| Formula | Symmetry | System | Functional | Result | expt. |
|---|---|---|---|---|---|
| NbNi$_{3}$ | Pmmn, No. 59 | - | r²SCAN | density 9.28 g/cm^3; E$_{coh}$ per atom 5.38 eV atom⁻¹; DOS at the Fermi level 0.631 per eV per atom | - |
| Sc2Zn3Ga3 | Pmmm | - | MS2 | density 6.33 g/cm^3; DOS at the Fermi level 0.39 per eV per atom | - |
| TaPd$_{2}$Cu | Pmmn, No. 59 | - | r²SCAN | density 13.06 g/cm^3; decomposition energy ΔE$_{d}$ (compound minus competing phases) 21 meV atom⁻¹; E$_{coh}$ per atom 5.31 eV atom⁻¹; DOS at the Fermi level 0.48 per eV per atom | - |
| CaCdO$_{2}$ | P4/mmm, No. 123 | - | r²SCAN | density 5.74 g/cm^3; decomposition energy ΔE$_{d}$ (compound minus competing phases) 2 meV atom⁻¹; E$_{coh}$ per atom 4.45 eV atom⁻¹ | - |
| ordered GaSb$_{0.875}$As$_{0.125}$ | F-43m, No. 216 | - | r2SCAN+rVV10 | density 5.57 g/cm^3; decomposition energy ΔE$_{d}$ (compound minus competing phases) 14 meV atom⁻¹; E$_{coh}$ per atom 3.15 eV atom⁻¹ | - |
| Pr2Ni7 | R-3m | - | r²SCAN | density 8.76 g/cm^3; decomposition energy ΔE$_{d}$ (compound minus competing phases) 0 meV atom⁻¹; DOS at the Fermi level 0.75 per eV per atom | - |
| Ca$_{3}$V$_{2}$O$_{8}$ | R-3m, No. 166 | - | r²SCAN | density 3.22 g/cm^3; decomposition energy ΔE$_{d}$ (compound minus competing phases) 37 meV atom⁻¹; E$_{coh}$ per atom 5.99 eV atom⁻¹ | Ca3V2O8 (II, trigonal, R3c): density = 3.172 g/cm³ |
| LuSc7Cr8Te8O48 | P-1 | - | r2SCAN+U | density 5.51 g/cm^3; decomposition energy ΔE$_{d}$ (compound minus competing phases) 19 meV atom⁻¹ | - |
| LiTa6O15 | Pmc21 | - | HSE | density 7.59 g/cm^3; decomposition energy ΔE$_{d}$ (compound minus competing phases) 80 meV atom⁻¹ | - |
| In$_{2}$AlAs$_{3}$ | I-4m2, No. 119 | - | r²SCAN | density 5.04 g/cm^3; decomposition energy ΔE$_{d}$ (compound minus competing phases) 15 meV atom⁻¹; E$_{coh}$ per atom 3.29 eV atom⁻¹ | - |
| (H$_{3}$O)$_{4}$AgHfF$_{12}$ | P-1, No. 2 | - | r2SCAN+rVV10 | density 3.36 g/cm^3; decomposition energy ΔE$_{d}$ (compound minus competing phases) 111 meV atom⁻¹; E$_{coh}$ per atom 3.74 eV atom⁻¹ | - |
| ScNiGa$_{2}$ | Cmcm, No. 63 | - | r²SCAN | density 6.60 g/cm^3; decomposition energy ΔE$_{d}$ (compound minus competing phases) -44 meV atom⁻¹; E$_{coh}$ per atom 4.28 eV atom⁻¹; DOS at the Fermi level 0.36 per eV per atom | - |
| In2Si2O7 | C2/m | - | r²SCAN | density 5.01 g/cm^3; decomposition energy ΔE$_{d}$ (compound minus competing phases) -22 meV atom⁻¹; E$_{coh}$ per atom 5.58 eV atom⁻¹ | density = 5112 kg/m³ |
| YbNb$_{15}$ | Pm-3m, No. 221 | non-spin-polarized | r²SCAN | density 8.81 g/cm^3; E$_{coh}$ per atom 6.05 eV atom⁻¹; DOS at the Fermi level 1.521 per eV per atom | - |
| monoclinic Ga2S3 | Cc | - | r²SCAN | density 3.56 g/cm^3; decomposition energy ΔE$_{d}$ (compound minus competing phases) -32 meV atom⁻¹; E$_{coh}$ per atom 3.72 eV atom⁻¹ | density = 3.6 g/cm³, cohesive energy = 3.92 eV per atom (heats of formation) |
| Y$_{3}$BiS$_{6}$ | P2$_{1}$/m, No. 11 | - | r²SCAN | density 4.62 g/cm^3; decomposition energy ΔE$_{d}$ (compound minus competing phases) 24 meV atom⁻¹; E$_{coh}$ per atom 5.12 eV atom⁻¹ | - |